Calculated properties

SevenNet-0 (machine-learned potential) run on GaInY2O6 (P-6m2, #187) (remark: without LO-TO splitting) finished: highest Γ-point phonon frequency = 666 1/cm
DFT (PBEsol) run on BiLiCl6 (R-3, #148), uniaxially strained by +1% along [0001] (remark: without LO-TO splitting) finished: highest Γ-point phonon frequency = 267 1/cm